- CrVNb (space group Imma): r²SCAN incompressibility 200 GPa
- titanium(II) sulfide (space group P6₃/mmc): r²SCAN calculated E_gap 0.0 eV
- InKSe₂(110) surface (space group I4/mcm): r2SCAN+rVV10 (remark: may be polar) γ_surf 1.0 J/m2
- Ti₅Fe₁₁O₂₄ (space group P1): r2SCAN+U ρ 4.93 g cm⁻³, energy relative to the most stable decomposition products 18 meV atom⁻¹
- ZnCu₂SiTeSe₃ (space group P1): r²SCAN heat of formation -0.4 eV/atom
- hexagonal La2O3 (space group P-3m1), (11-22) surface: r²SCAN γ_surf 1.0 J/m2
- Co8Pt3 (space group I4/mmm): r²SCAN maximum on-site magnetic moment 2.12 Bohr magnetons, Js 1.44 T, modulus of the electron spin polarization P(EF) 63 %, magnetic energy difference ΔE = E_other − EFM (lowest-energy other order) 7 meV per magnetic atom
- Tl2BiSbTe4 (space group R-3m), (01-15) surface: r2SCAN+rVV10 γ_surf 0.3 J/m2
- yttrium trifluoride(111) surface (space group Pm-3m): r2SCAN+rVV10 (remark: perhaps lowered by a distortion) γ_surf 0.8 J/m2
- Mn₄Ni₂Zn₃O₁₂ (space group C2/c): r2SCAN+U calculated minimum direct energy gap 0.67 eV
- Ga₂ZnGeN₄ (space group I-42m): r2SCAN+rVV10 ρ 6.14 g cm⁻³, energy relative to the most stable decomposition products 5 meV atom⁻¹, cohesive energy 4.42 eV/atom
- SbHPOBr₃F₆ (space group Pnma): HSE calculated minimum direct energy gap 5.08 eV